DFT results

1. TaTe₂ [#166]: PBE+D3(BJ) in-plane ρ0 × λ (⊥ c) 11.34 10⁻¹⁶ Ω m², ρ × λ parallel to the c axis 36.71 10⁻¹⁶ Ω m²
2. Rb₂KTaO₈ [#121]: HSE06@PBE computed bandgap 5.56 eV